Calculated properties

According to r2SCAN+rVV10, I4/mmm In(001) on Pm-3m ErMg(110), fit 3 has a work of separation of 1.98 J m-2, a shortest nearest-neighbour distance across the interface of 2.99 Å and a work function of In minus that of ErMg of 0.258 eV.